DFT results

At the DFT (PBEsol) level, manganese diboride (MnB2) (P6/mmm, #191) (remark: not the ground state) shows a lowest ω_opt(Γ) (< 0 if imaginary) of 389.5 cm⁻¹. According to DFT (r2SCAN), SnCoH6 (R-3, #148) has a V/N of 8 Å3/atom. At the MN15-L level, 1T-silicon ditelluride (P-3m1, #164) (+2.4% uniaxial deformation along [1-100]) shows a density of electronic states g(E) within roughly 0.2 eV on either side of the Fermi level of 0.339 states/eV per atom and a mean Fermi velocity ⟨vF⟩ of 4.580 10⁵ m/s. According to PET-OMAD-S (machine-learned potential), Cd2HgS2Te (P3m1, #156) (remark: without LO-TO splitting) has a highest optical phonon frequency at Γ of 285 cm⁻¹.